Calculated properties

r2SCAN gives Zr2NbC2 in C2/m a shear modulus of 103 GPa, a Young's modulus (Y) of 261 GPa, a Poisson's coefficient ν of 0.26, a crystallographic density Dx of 6.69 g cm⁻³, a B of 182 GPa and a universal anisotropy of 0.29. r²SCAN+rVV10 gives CsSrVSe4 in P21/m a Vzz(Cs) of 4.14 ×10²¹ V/m², an EFG asymmetry (Cs) of 0.17, a magnitude of the Cs quadrupole coupling constant of 0.343 MHz, a highest Cs NQR frequency of 0.073 MHz, a Vzz(Sr) of 4.05 ×10²¹ V/m² and an EFG asymmetry (Sr) of 0.72. r2SCAN gives Ga2AlN3 in Imm2 an electron effective mass mn* (density of states) of 0.23 m_0, an effective density of states for electrons at T = 300 K of 2.8e+18 cm⁻³, a gap to the next-higher conduction band of 3.05 eV, a hole effective mass mp* of 1.0 m_0, a valence band DOS mass of 2.0 m_0 and a VB effective density of states at 300 K of 7.3e+19 cm⁻³. r2SCAN predicts that Y4InSnC2 in P-6m2 has a ⟨ε2^inter⟩ (800–2500 nm) of 15.